compound & space group & system & functional & remark & effective mass of electrons [m_e] \\
\hline
AlGa4BAs4Sb2 & No. 8 & - & DFT (r2SCAN) & - & 0.07 \\
brannerite-type zinc metavanadate & - & uniaxial [001] strain of +1% & DFT-PBEsol & doubtful & 1.76 \\
SnGeSi6 & I-4 & +2.4% biaxial strain in the (100) plane, other dimensions held & DFT-PBEsol & - & 0.27 \\
Au3La3Sb4 & No. 220 & - & DFT (r2SCAN) & - & 0.30 \\
PbBr4 (lead tetrabromide) & No. 15 & 8 GPa & HSE06+D3 & - & 0.37 \\
Zr3Pb2O8 & No. 12 & - & HLE16 & - & 1.71 \\
ZnCd5STe5 & No. 25 & - & PBEsol+U & - & 0.06 \\
In2Al3AuSe8 & No. 81 & lattice parameters set to AgAl3In2Se8 values & mBJ & - & 0.25 \\
Al2Rb2As2O & No. 12 & - & DFT-PBEsol & doubtful & 0.21 \\
C4H10 & P21/c & - & MGGAC & doubtful & 1.96 \\
LiAlSe2 (lithium aluminum selenide) & No. 122 & uniaxial [100] strain of -1.6% & hybrid DFT (HSE06) & - & 0.38 \\
SnNa2S2Te & No. 44 & lattice parameters set to Ag2SnS2Te values & DFT-PBEsol & - & 0.24 \\